With r2SCAN+rVV10//rev-vdW-DF2, we obtain for the reaction Ru(Me-amd)2(CO)2* → Ru(Me-amd)2(CO)* + CO* on Ru(0001) precovered with 12.6 Si per nm² (1.59 nm² cell, Me-amd: N,N'-dimethylacetamidinate) (remark: the same calculation in rev-vdW-DF2 missed its lab check on clean surfaces' barriers; the layer has a lower arrangement that the search missed; the surface itself rearranges; the layer rearranges into a lower form than its reference; the search may have missed a lower arrangement of the layer; the clean surface was searched harder than the layer; DFT didn't follow the whole path; it binds differently on the clean surface) a transition-state destabilization relative to the clean surface, both energies referenced to the gas (positive = less stable) of 4.40 eV. With RPBE//rev-vdW-DF2, we obtain for the Hf(NH2)(HI)I adsorbate on the Hf/N-terminated HfN(100) facet (remark: the same calculation in rev-vdW-DF2 missed its lab check; some starts fell apart, so it may be short-lived) an energy of formation from Hf(s), HI(g), NH3(g) and H2(g) of -2.34 eV. With HSE06 + one-dimensional multiphonon theory, we obtain for a vacancy of O in rutile SnO2 [P42/mnm] (net spin 1 μB at charge +1 and 0 μB at charge 0) (remark: from an extrapolated curve; near or past the s-wave limit, so it only shows fast capture; such values missed their lab check badly, and real capture can be far faster) an electron trapping cross-section at 300 K, direct multiphonon mechanism, trap charge +1 before capture of 7.1e-13 cm², an electron trapping cross-section at 150 K, direct multiphonon mechanism, trap charge +1 before capture of 1.1e-12 cm², an electron trapping cross-section at 450 K, direct multiphonon mechanism, trap charge +1 before capture of 5.5e-13 cm², an electron capture coefficient C_n at 300 K by direct multiphonon capture, initial charge state +1 of 1.7e-05 cm³/s and an apparent activation energy for thermally activated electron capture, from σ_n(T) near 300 K, capture at charge +1 of -0.02 eV. Calculations on Al(iPr-amd)(C2H5) adsorbed on Al/Cu-terminated η2-CuAl(001) (axes b < c < a) (iPr-amd: N,N'-diisopropylacetamidinate) with optB88-vdW//rev-vdW-DF2 (remark: the same calculation in rev-vdW-DF2 missed its lab check) yield an energy of formation from Al(s), CH4(g), NH3(g) and H2(g) of 4.63 eV. Calculations on the complex formed by an interstitial hydrogen atom and substitutional magnesium on the boron site (H_i–Mg_B) in zinc-blende boron nitride (charge -1, spin 1/2, about C3v symmetry, nucleus: Mg with 1 H at 1.67 Å and 4 N at 1.80 to 1.85 Å, part of the defect, 1.67 Å from the atom with the most spin) with hybrid DFT (HSE06) (remark: this charge is never the stable one) yield a C_Q(²⁵Mg) of -11.3 MHz, an asymmetry parameter of the electric-field-gradient (EFG) tensor of 0.00, an atomic spin population (Voronoi partitioning) of 0.015 electrons, a PAW-sphere s spin population of the atom of -0.001 electrons, an integrated p spin density inside the atomic PAW sphere of 0.004 electrons and a N_d↑ − N_d↓ in the atom's PAW sphere of 0.015 electrons. Calculations on the reaction Co(C5H5)(CO)* → Co(C5H5)* + CO* (further dissociation; following CoCp(CO)2 → Co(C5H5)(CO)* + CO*; the grafted Co is bonded to four Co of the surface) on bare Co(0001) (0.84 nm² cell) with transition-state theory on rev-vdW-DF2//r2SCAN+rVV10 (remark: not checked against measurements) yield a log10[k(100 °C)/s⁻¹] of 7.4, a log10[k(200 °C)/s⁻¹] of 8.8, a log10[k(300 °C)/s⁻¹] of 9.7 and a log10[k(400 °C)/s⁻¹] of 10.3. With rev-vdW-DF2 on r2SCAN+rVV10 geometries, we obtain for the reaction Si-N + H2S → Si-SH + H-N of one molecule with one Si-N bond in amorphous SiOCN with 11% H (modelled as Si40O40N18C10H14) (at one 1.74 Å bond picked as typical, with the attacked Si bonded to 3 O and 1 N, and the leaving N to 1 H and 2 Si at angles of 107° and 139° to the bond) (remark: barely checked against measurements; the glass is a bond-switching model; probably about 0.2 eV too low, to judge by coupled cluster on molecules; the attacked bond doesn't fully break) a reaction barrier measured from the free molecule and the empty glass of 2.14 eV and a barrier height from the molecule's lowest-energy configuration adjacent to the bond of 2.53 eV. With hybrid DFT (HSE06), we obtain for the complex formed by substitutional strontium on the hafnium site and substitutional strontium on the hafnium site (Sr_Hf–Sr_Hf) in polar orthorhombic hafnium(IV) oxide [Pca2_1] (charge 0, spin 1, about C1 symmetry) (remark: the electron may be partly the host's own) a total spin population on the Hf atoms of -0.05 electrons, a total spin population on the O atoms of 2.02 electrons and a total spin population on the Sr atoms of 0.03 electrons. With B3LYP-D4/C-PCM with no outer waters, we obtain for the Hg(C3H2O4)2(H2O)²⁻ ion in water solution (distorted seesaw, singlet, ligand bound by 3 carboxyl O; ligand, in any protonation state: malonate) a highest vibrational wavenumber in the harmonic approximation of 3815 cm⁻¹. With HSE06 on r2SCAN geometries, we obtain for an O atom (neighbours Ga at 1.88 Å (which has 4 O), Ga at 1.93 Å (5 O), Ga at 1.95 Å (5 O); 2.73 Å from the defect) at an O vacancy holding two H (charge 0; as two H on metals; the missing O was bonded to 1 In and 2 Ga; nearest metals Ga at 1.6 Å, Ga at 2.1 Å, In at 2.4 Å, Ga at 3.2 Å and Ga at 3.6 Å) in amorphous ternary oxide containing indium and gallium in a mole ratio of 1 to 5 (remark: such values missed their lab check; a learned potential made the glass) a ¹⁷O C_Q of 4.59 MHz and an EFG tensor asymmetry of 0.12. With RPBE//r2SCAN+rVV10, we obtain for the reaction S(g) → S(surface) on initially bare Rh(100), after adsorbing 13.9 S per nm² (1.15 nm² cell) (remark: r2SCAN+rVV10 missed its lab check; a rebuilt layer, which a real surface needn't reach; r2SCAN+rVV10's magnetism here may be an artefact) a mean reaction energy between zero coverage and this coverage of -4.09 eV. With DFT (LDA), we obtain for polar orthorhombic (Pca21) Hf0.5Zr0.5O2 with Zn on 3.12% of the cation sites and W on 3.12% of the cation sites (stress-free, one quasi-random Hf15Zr15ZnWO64 cell, single domain, axis 1 the long one and 3 along the polarization as counted from fluorite) (remark: not checked against measurements) an elastic constant C44 of 86 GPa, an elastic constant C55 of 92 GPa and an elastic constant C66 of 123 GPa. Calculations on the reaction SiCl4* → SiCl3* + Cl* on Si-terminated MnP-type RhSi(011) (axes b < a < c) precovered with 3.8 CH2CHCH2 per nm² (1.58 nm² cell) with RPBE//rev-vdW-DF2 (remark: the layer rearranges into a lower form than its reference; counts from the reactant's rearranged layer; the top may be too high, as its layer is in a higher form than the reactant's; the barrier may be too low, as DFT didn't follow the whole path; the reactant is unbound in this method, so this means little) yield an activation energy from the adsorbed reactant of 2.85 eV. With HSE06-D3(BJ)//r2SCAN+rVV10, we obtain for the etch step (*N)2(*NH)SiF + HF(g) + NH3(g) → (*N)2SiF2 + *NH2 + NH3(g) (HF breaking the Si-N back bond (to *NH), with NH3 as the proton's relay) on a-Si3N4 with 4.3 NH2/nm² and 4.3 NH/nm² (at the Si that starts bonded to F at 1.61, N at 1.70, N at 1.78 and N at 1.82 Å, whose 1.70 Å bond breaks, 1.16 nm² cell) (remark: r2SCAN+rVV10 missed its lab check on barriers; a barrierless path may exist; a higher saddle may lie on the way; its edge-sharing tetrahedra may be unusually reactive; one patch of a glass that a learned potential made; one site of one small amorphous model; other bonds change too; the saddle covers only a later part of the step; the saddle covers only part of the step; the saddle may be that of another motion; the surface is metastable, as it has a lower form) a transition-state energy relative to the adsorbed products of 0.02 eV. Calculations on the complex formed by an interstitial fluorine atom and substitutional sulfur (F_i–S_Si) in c-elemental silicon (charge 0, spin 1/2, about Cs symmetry, nucleus: Si with 1 S at 2.31 Å and 3 Si at 2.33 to 2.36 Å, with the most spin, mean of 2 alike) with PBEsol on HSE06 geometries (remark: probably depends on the cell's size; sensitive to the k-mesh; the isotropic part lacks core polarization) yield a Fermi-contact hyperfine coupling a for silicon-29 of -4.58 MHz and a ²⁹Si dipolar hyperfine coupling T (A∥ = a_iso + 2T) of -5.22 MHz. Calculations on Co(CO)4* → Co(CO)3* + CO* on Co/Si-terminated CoSi(100) with 13.7 Si/nm² preadsorbed (1.17 nm² cell) with RPBE//rev-vdW-DF2 (remark: the surface itself rearranges; the saddle has no imaginary mode on a rigid slab) yield an activation energy from the adsorbed reactant of 0.22 eV.